Calculated properties

formula, space group, system, method, surface formation energy [J/m2]
Ti5CaSr2Ba2O15, Pm, (2 0 -1) facet, r2SCAN, 1.2